Computed values

DFT (r2SCAN) run on YPdCuGe2 (space group I-4m2) finished: color coordinate L* = 74, a* = 3, b* value = 4, C* value in CIELAB color space = 5
r2SCAN+rVV10 run on BaCaMgSb2 (space group No. 36) finished: Mg–Sb nearest-neighbor distance = 2.83 Å, Ca–Sb nearest-neighbor distance = 3.18 Å, Ba–Sb nearest-neighbor distance = 3.52 Å
r2SCAN+rVV10 run on C6H16Br4Cu2N2 (space group No. 14) finished: C44 = 8.6 GPa, C55 = 7.4 GPa, C66 = 10.9 GPa, C15 = -5.5 GPa, C25 = -1.0 GPa, C35 = 8.3 GPa
DFT (r2SCAN) run on ZrCo12B6 (space group R-3m) finished: V/N = 10 A^3/atom
r2SCAN+rVV10 run on RbBiCuCl6 (space group No. 5) finished: electron m* at 13° relative to [101] = 4.5 m_0, electron m* (∥ b) = 8.2 m_0, electron m* at 13° relative to [10−1] = 14 m_0
hybrid DFT (HSE06) run on Li2Ni2PtO6 (space group No. 12) finished: calculated energy band gap = 1.9 eV
r2SCAN+rVV10 run on La6CoPt2Br3 (space group No. 12) finished: La–Co nearest-neighbor distance = 2.76 Å, La–Pt nearest-neighbor distance = 2.92 Å, La–Br nearest-neighbor distance = 3.32 Å
DFT (r2SCAN) run on Ca5Bi (space group No. 65) finished: average partial charge on bismuth by Bader partitioning = -2.31 e